Computed values

We ran LAK on r2SCAN geometries on an O atom (bonded to 1 In and 2 Ga at 1.82 to 2.15 Å) in melt-quenched amorphous InGaZnO₄ (quench rate 270 K/ps) (quenched structure 8, no defects) (remark: such values missed their lab check; a learned potential made the glass) and found that its quadrupole coupling C_Q of ¹⁷O is 4.39 MHz.